Q: What does RPBE on r2SCAN+rVV10 geometries give for an orthorhombic (Pca2_1) Hf<sub>0.5</sub>Zr<sub>0.5</sub>O<sub>2</sub>(001) ferroelectric capacitor with Mo(110) electrodes at zero bias (8 cation planes thick, ordered alloy, bcc Mo strained to fit the film, abrupt single-domain model, polarization counted from cubic fluorite, with Sr in place of all the outermost cations and 1 O removed for each outermost cation at its top interface, at the top electrode) (remark: the same calculation in r2SCAN+rVV10 missed its lab check; includes any change in the interface's bonding)?
A: The ΔΦ<sub>B</sub> for electrons (P away from electrode − P toward electrode) is -0.38 eV.